First-principles data

Crystal; Symmetry; Case; experiment; Functional; E_vac − EF [eV]
HfSnSe2S2; -; sheet; -; DFT (PBE); 6.15
TiNiSi2 (100) surface; Pmn21; t_film = 9.5 Å; -; RPBE; 4.17
AlCu (110) surface; P4/mmm; t_film = 15.8 Å; -; DFT (PBE); 4.50
alpha-tungsten (111) surface; -; t_film = 3.6 Å; work function 4.36 eV ((111) face); DFT (PBE); 4.16
MoReS2Te2 (110) surface; Imm2; t_film = 15.3 Å; -; rev-vdW-DF2; 4.35
WIr; -; (100) thin film, approximately 11 Å thick, with Ru on the outermost Ir sites; -; DFT (PBEsol); 4.87
LiBeIrCu (110) surface; F-43m; t_film = 9.8 Å; -; DFT (PBEsol); 3.74
NbGeCSi (11-20) surface; P3m1; t_film = 5.5 Å; -; PW91; 3.94
Ca2CuO2Cl2; I4/mmm; (100) surface, 5.7 Å film; -; DFT (PBEsol); 4.69
epsilon-FeSi-type nickel monosilicide (001) surface; -; t_film = 6.7 Å; NiSi (Pnma): work function 4.84 eV (approximate value); DFT (LDA); 4.73
FeSi-type ruthenium monosilicide (001) surface; -; t_film = 9.5 Å; -; RPBE; 4.64
MnFeNi2 (100) surface; I-4m2; t_film = 7.1 Å; -; DFT (PBE); 4.31
Co3NiB2 (110) surface; Fmm2; t_film = 7.2 Å; -; DFT (PBE); 4.67
nickel trialuminide (NiAl3); R-3m; (11-20) face, t_film = 4.2 Å; -; DFT (PBEsol); 4.47
PtNiGeSi (100) surface; Pmn21; t_film = 5.2 Å; -; DFT (PBEsol); 4.63
fcc copper (110) surface; -; t_film = 8.8 Å; work function 4.7 eV (fcc, (110) face); WC; 4.44